First-principles data

* La4RuIrAg2 (Pm, monoclinic): vdW-DF-C09 electronic density of states near the Fermi level (within about 0.4 eV) 0.678 states/eV per atom, E_mix (ref. La2IrAg and La2RuAg, both P21/m) -1.707 meV per atom
* K5AuI2Br2 (Cm, monoclinic): HSE06 hybrid DFT (remark: doubtful: it includes the strain energy of another functional's geometry) E_mix (ref. K5AuI4 and K5AuBr4, both C2/m) 4.795 meV per atom